transition-state theory on RPBE with r2SCAN+rVV10's prefactor gives an isolated Ir adatom on Ag(111) under 3% biaxial compressive strain (remark: not checked against measurements; functionals disagree on its spin) a hopping rate per path in the easiest direction at 25 °C of 3.6e+10 s⁻¹.
transition-state theory on PBEsol with r2SCAN+rVV10's prefactor predicts that a single Au adatom on Cu(100) under 1.5% of biaxial tension (remark: not checked against measurements) has a hopping rate per path in the easiest direction at 25 °C of 23 s⁻¹, a hopping rate per path in the easiest direction at 100 °C of 3600 s⁻¹, a hopping rate per path in the easiest direction at 250 °C of 1.2e+06 s⁻¹ and a hopping rate per path in the easiest direction at 400 °C of 2.9e+07 s⁻¹.
transition-state theory on PBEsol with r2SCAN+rVV10's prefactor predicts that an isolated Pt adatom on F-covered Si(111) (F bound 1:1 to the top-layer Si atoms) (remark: the same calculation in r2SCAN+rVV10 missed its lab check on barriers; the adatom is metastable, as it's lower once it enters or rearranges the surface; it lies within the top layers, so is no ordinary adatom; the saddle lies beneath the surface; an idealized termination) has a hopping rate per path in the easiest direction at 25 °C of 1.1e+07 s⁻¹, a hopping rate per path in the easiest direction at 100 °C of 1.3e+08 s⁻¹, a hopping rate per path in the easiest direction at 250 °C of 2.1e+09 s⁻¹ and a hopping rate per path in the easiest direction at 400 °C of 1e+10 s⁻¹.
transition-state theory on RPBE with r2SCAN+rVV10's prefactor gives an adsorbed Co monomer on a pseudomorphic Ir double layer on Ru(0001) (remark: not checked against measurements; the added element's arrangement is assumed) a hopping rate per path in the easiest direction at 25 °C of 1.9e+08 s⁻¹, a hopping rate per path in the easiest direction at 100 °C of 1.3e+09 s⁻¹, a hopping rate per path in the easiest direction at 250 °C of 1.1e+10 s⁻¹ and a hopping rate per path in the easiest direction at 400 °C of 3.6e+10 s⁻¹.
transition-state theory on PBEsol predicts that an isolated Ir adatom on Al(111) under 1.5% biaxial compressive strain (remark: not checked against measurements; the prefactor is assumed, and may be tenfold off) has a hopping rate per path in the easiest direction at 25 °C of 4e+08 s⁻¹, a hopping rate per path in the easiest direction at 100 °C of 3.5e+09 s⁻¹, a hopping rate per path in the easiest direction at 250 °C of 4.4e+10 s⁻¹ and a hopping rate per path in the easiest direction at 400 °C of 2e+11 s⁻¹.
transition-state theory on RPBE with r2SCAN+rVV10's prefactor gives a single Na adatom on Mo(110) (remark: the same calculation in r2SCAN+rVV10 missed its lab check on barriers; only a scale, as the barrier is under 3 kT) a hopping rate per path in the easiest direction at 25 °C of 2.7e+11 s⁻¹, a hopping rate per path in the easiest direction at 100 °C of 3.6e+11 s⁻¹, a hopping rate per path in the easiest direction at 250 °C of 5e+11 s⁻¹ and a hopping rate per path in the easiest direction at 400 °C of 6.1e+11 s⁻¹.
transition-state theory on RPBE with PBEsol's prefactor predicts that Co_1 on Rh(110) (remark: the same calculation in r2SCAN+rVV10 missed its lab check on barriers) has a hopping rate per path in the easiest direction at 25 °C of 410000 s⁻¹, a hopping rate per path in the easiest direction at 100 °C of 9.2e+06 s⁻¹, a hopping rate per path in the easiest direction at 250 °C of 3.2e+08 s⁻¹ and a hopping rate per path in the easiest direction at 400 °C of 2.3e+09 s⁻¹.